Relaxed structures from a DFT study of the etch step (*Ge)2GeI2 → the surface without it + GeI2(g) (GeI2 leaving; once the site has reacted with 1 HI) on Ge(111), with one H on each top Ge atom

They can include metastable forms and reference structures, such as a clean host or a free molecule. Learned potentials proposed many of the starting structures, and made any amorphous part.

A slab (Ge53H18), relaxed in r2SCAN+rVV10 with the first 27 atoms held:
71
Lattice="11.9997 0 0 -5.9999 10.3921 0 0 0 25" pbc="T T F"
H 0 0 6
H 4 0 6
H 8 0 6
H -2 3.464 6
H 2 3.464 6
H 6 3.464 6
H -4 6.928 6
H 0 6.928 6
H 4 6.928 6
Ge 0 0 7.541
Ge 4 0 7.541
Ge 8 0 7.541
Ge -2 3.464 7.541
Ge 2 3.464 7.541
Ge 6 3.464 7.541
Ge -4 6.928 7.541
Ge 0 6.928 7.541
Ge 4 6.928 7.541
Ge 0 2.309 8.358
Ge 4 2.309 8.358
Ge 8 2.309 8.358
Ge -2 5.773 8.358
Ge 2 5.773 8.358
Ge 6 5.773 8.358
Ge -4 9.237 8.358
Ge 0 9.237 8.358
Ge 4 9.237 8.358
Ge -0.004 2.311 10.795
Ge 3.997 2.31 10.799
Ge 8.004 2.308 10.794
Ge -1.997 5.769 10.794
Ge 2.008 5.773 10.796
Ge 6.005 5.77 10.786
Ge -4.003 9.239 10.799
Ge 0.002 9.236 10.792
Ge 4.004 9.23 10.796
Ge 10.001 1.146 11.613
Ge 1.995 1.157 11.62
Ge 5.998 1.157 11.606
Ge 0.007 4.621 11.613
Ge 4.011 4.633 11.635
Ge 8.005 4.615 11.616
Ge -2.003 8.082 11.606
Ge 2 8.082 11.615
Ge 5.993 8.065 11.635
Ge 5.987 1.164 14.039
Ge -2.015 8.088 14.039
Ge 10.01 1.135 14.052
Ge 1.992 1.159 14.057
Ge 0.021 4.619 14.052
Ge 8.036 4.597 14.057
Ge 4.068 4.721 14.071
Ge 5.944 7.97 14.071
Ge 1.942 8.115 14.051
H 3.202 7.388 14.575
Ge 3.991 0.004 14.83
Ge 7.986 0.023 14.833
Ge -1.964 3.442 14.837
Ge 2.055 3.521 14.833
Ge 6.014 3.478 14.834
Ge -0.027 6.927 14.833
Ge 7.995 6.908 14.834
Ge 5.977 10.314 14.833
H 7.981 0.027 16.375
H -1.967 3.444 16.379
H 6.034 3.441 16.375
H 2.017 3.489 16.375
H -3.963 6.909 16.375
H -0.034 6.93 16.375
H -1.993 10.387 16.371
H 5.987 10.362 16.375

A slab (Ge53H18), relaxed in r2SCAN+rVV10 with the first 27 atoms held:
71
Lattice="11.9997 0 0 -5.9999 10.3921 0 0 0 25" pbc="T T F"
H 0 0 6
H 4 0 6
H 8 0 6
H -2 3.464 6
H 2 3.464 6
H 6 3.464 6
H -4 6.928 6
H 0 6.928 6
H 4 6.928 6
Ge 0 0 7.541
Ge 4 0 7.541
Ge 8 0 7.541
Ge -2 3.464 7.541
Ge 2 3.464 7.541
Ge 6 3.464 7.541
Ge -4 6.928 7.541
Ge 0 6.928 7.541
Ge 4 6.928 7.541
Ge 0 2.309 8.358
Ge 4 2.309 8.358
Ge 8 2.309 8.358
Ge -2 5.773 8.358
Ge 2 5.773 8.358
Ge 6 5.773 8.358
Ge -4 9.237 8.358
Ge 0 9.237 8.358
Ge 4 9.237 8.358
Ge 0.001 2.309 10.797
Ge 3.999 2.318 10.806
Ge 8.016 2.303 10.792
Ge -1.986 5.765 10.792
Ge 2.018 5.775 10.797
Ge 6.025 5.759 10.769
Ge -4.009 9.234 10.806
Ge -0.002 9.238 10.792
Ge 4.007 9.221 10.797
Ge 10.008 1.136 11.615
Ge 1.999 1.156 11.631
Ge 6.001 1.163 11.599
Ge 0.02 4.621 11.615
Ge 4.034 4.647 11.633
Ge 8.022 4.606 11.617
Ge 5.991 8.039 11.634
Ge -2.008 8.079 11.6
Ge 1.995 8.085 11.622
Ge 5.966 1.194 14.028
Ge -2.056 8.095 14.029
Ge 10.023 1.102 14.054
Ge 1.984 1.168 14.073
Ge 0.057 4.627 14.055
Ge 8.096 4.564 14.058
Ge 4.19 4.879 14.061
Ge 5.866 7.79 14.063
Ge 1.873 8.154 14.056
H 3.1 7.444 14.65
Ge 3.987 0.01 14.829
Ge 7.958 0.058 14.834
Ge -1.905 3.41 14.839
Ge 6.045 3.5 14.826
Ge 2.139 3.599 14.819
Ge -0.076 6.937 14.835
Ge 7.986 6.873 14.827
Ge 5.958 10.209 14.816
H 7.953 0.053 16.376
H -1.922 3.42 16.38
H 6.059 3.451 16.366
H 2.082 3.572 16.364
H -3.963 6.881 16.368
H -0.074 6.943 16.376
H 5.954 10.272 16.361
H -1.975 10.379 16.369
